First-principles data

interface of In0.5Ga0.5As0.75Sb0.25 with GaSb0.5As0.5 (substrate: InP(001)) by HSE06 + spin-orbit coupling → electron barrier from the first layer into the second 0.362 eV, hole barrier from the first layer into the second -0.054 eV, calculated first layer's gap 0.433 eV, calculated second layer's gap 0.741 eV
interface of β-Al1.25In0.25Ga0.5O3 with β-Ga1.75In0.25O3 (substrate: β-Ga2O3(−201)) by a dielectric-dependent hybrid + spin-orbit coupling → electron barrier from the first layer into the second -0.794 eV, calculated first layer's gap 5.958 eV, calculated second layer's gap 4.871 eV
interface of Al0.375Ga0.625As0.875P0.125 with AlP (substrate: AlP0.8125Sb0.1875(001)) by HSE06 + spin-orbit coupling → electron barrier from the first layer into the second -0.673 eV, hole barrier from the first layer into the second 0.764 eV, calculated first layer's gap 1.901 eV, calculated second layer's gap 1.992 eV
interface of GaSb with GaSb0.5625As0.4375 (substrate: GaSb(001)) by HSE06 + spin-orbit coupling → electron barrier from the first layer into the second -0.414 eV, hole barrier from the first layer into the second 0.058 eV, calculated first layer's gap 0.589 eV, calculated second layer's gap 0.234 eV
Ge/MgS on GaAs(110) by HSE06 + spin-orbit coupling (remark: this method failed a lab check: barrier for electrons) → electron barrier from the first layer into the second 0.505 eV
interface of In0.5625Al0.3125Ga0.125P with GaAs (substrate: GaAs(110)) by HSE06 + spin-orbit coupling → electron barrier from the first layer into the second -0.210 eV, hole barrier from the first layer into the second -0.597 eV, calculated first layer's gap 2.111 eV, calculated second layer's gap 1.304 eV
interface of β-In0.25Al0.75GaO3 with β-Ga0.75Al1.25O3 (substrate: β-In0.25Al0.75GaO3(010)) by a dielectric-dependent hybrid + spin-orbit coupling → electron barrier from the first layer into the second 0.753 eV, calculated first layer's gap 5.548 eV, calculated second layer's gap 6.400 eV
interface of Mg0.8125Hg0.1875Se with GaSb0.8125P0.1875 (substrate: InP(110)) by HSE06 + spin-orbit coupling (remark: this method failed a lab check: barrier for electrons) → electron barrier from the first layer into the second 0.255 eV